1. cubic C7 Ge1 Si8 [F-43m, #216]: DFT (LDA) computed gap between filled and empty levels 0.000 eV
2. trigonal Hf3 S1 Se7 Sn1 [P3m1, #156], Sn_Hf× defect (site 3 of 3), supercell of 36 atoms: DFT (LDA) computed gap between filled and empty levels 0.000 eV
3. wolframite-type magnesium molybdate, Ti_Mo defect, 1 of 4 replaced: MN15 computed gap between filled and empty levels 4.319 eV, net spin moment of the cell 2 μB, largest spin moment on one atom 0.715 μB
4. In7P4Sb3 [P1], neutral In-on-P antisite (site 3 of 4), 28-atom cell: MS0 computed gap between filled and empty levels 0.000 eV
5. orthorhombic Ge1 Hf1 Pt1 [Pnma, #62], v_Ge× defect, supercell of 24 atoms: vdW-DF3-opt1 computed gap between filled and empty levels 0.000 eV
6. monoclinic H1 La1 S2 [P2_1/m, #11], v_S× defect (next to 4 La), supercell of 32 atoms: ωB97X computed gap between filled and empty levels 4.547 eV, net spin moment of the cell 0.000 μB, largest spin moment on one atom 0.025 μB
7. Al6BP7 [R3m], neutral Al vacancy (site 2 of 6), 42-atom cell: DFT-HSE06 computed gap between filled and empty levels 0.000 eV
8. tetragonal ordered Cd0.25Hg0.75Se [I-42m, #121], Ga_Cd defect, 1 of 4 replaced: DFT (LDA) computed gap between filled and empty levels 0.000 eV
9. La2CN3Cl [Cmmm], Te substituting for Cl, 1 in 4: DFT-PBEsol computed gap between filled and empty levels 0.000 eV
10. Ga8Se5S3 [P3m1], Sn substituting for Ga (site 2 of 8), 1 in 24: Hartree-Fock computed gap between filled and empty levels 5.232 eV
11. triclinic ordered Sn0.8Ge0.2S0.9Se0.1 [P1, #1], v_Sn× defect (site 5 of 8), supercell of 40 atoms: rMS-RPBEl computed gap between filled and empty levels 0.000 eV
12. In4As3Sb [Pmm2], Pb substituting for In (next to 4 As), 1 in 16: DFT (LDA) computed gap between filled and empty levels 0.000 eV